When LiBiWO6 (Imma) (on the lattice of LiSbWO6) is calculated with PBEsol, the effective mass of electrons is 0.86 m_e. We ran PBE0 on ordered Sn0.25Ge0.75Se (Cmmm, #65) and found that its calculated E_gap is 0.0 eV.